formula & space group & case & method & remark & result \\
\hline
wurtzite AlN & P63mc & Hf on Al's site next to Ti on Al's site & PBE0 & - & transition level above valence band (+2/+1) 3.22 eV; transition level above valence band (+1/0) 4.53 eV; transition level above valence band (0/-1) 5.42 eV \\
CaCu5-type Pt$_5$Nd(10$\bar{1}$1) surface & - & top layer half a plane of Pt, then Pt and NdPt$_2$ & r2SCAN meta-GGA & - & work function 4.8 eV \\
monoclinic HfO$_2$ & - & F-Si pair ($\mathrm{F_{i}}$–$\mathrm{Si_{Hf}}$) & r2SCAN meta-GGA & some electrons of Si_Hf–F_i(-3) may be the host's own; Si_Hf–F_i can rearrange into a lower defect; some electrons of Si_Hf(-2) may be the host's own; F_i can rearrange into a lower defect & binding energy (positive if they attract) (Si_Hf(-2) + F_i(-1) → Si_Hf–F_i(-3)) 0.05 eV \\
IrRuO$_4$(010) surface & No. 65 & top layer O, then RuIrO$_2$ & r2SCAN meta-GGA & - & moment within spheres of topmost atoms (Ru) 0.97 μB \\